Computed values

When a Si dangling bond (backed by three Si, a centre of the Pb family) near the interface of SiO$_{2}$ on Si(110) (0.7 Å into the Si from interface 2, total charge 0, reaction: Si• + H2 → Si-H + H) is calculated with LC-ωPBE + transition-state theory with a kT/h prefactor (remark: one path at one site in one model; the bonds that change differ from those named; the released atom ends up bonded, not free; the same calculation in HSE06 missed its lab check), the log10 of the zero-point-corrected forward rate per second (at 125 °C) is 1.3, the log10 of the zero-point-corrected forward rate per second (at 400 °C) is 6.3, the log10 of the zero-point-corrected reverse rate per second (at 125 °C) is 8.0 and the log10 of the zero-point-corrected reverse rate per second (at 400 °C) is 10.2. When an O atom (bonded to Ru, and to 2 Ti of the surface) of intact adsorbed RuO4 on (111) face of TiN with a full O adlayer, one-third H-capped, occupying the positions of the missing next N layer (1.08 nm⁻² coverage) is calculated with r2SCAN on r2SCAN+rVV10 geometries (remark: an idealized termination; partly dissociated, with a bond stretched by over 18%; a bond of the surface opens), the Bader charge of O (ground state) is -1.07 e, the Bader charge of O (with the core hole, counting its charge) is -0.74 e and the adsorbate's gain of Bader electrons with the core hole (which overstates the charge transfer) is 0.77. When the gas-phase reaction MnI(CO)5 → Mn(CO)5 + I is calculated with PBE0-D3(BJ), the bond dissociation enthalpy at 298 K is 211.4 kJ/mol and the reaction entropy at 298 K and 1 bar is 142 J/(mol K). When L12 NbZn$_{3}$ (Pm-3m) is calculated with r2SCAN + SOC (remark: not checked against measurements), the product ρλ of resistivity and mean free path (constant mean free path) is 15.0 ×10⁻¹⁶ Ω m².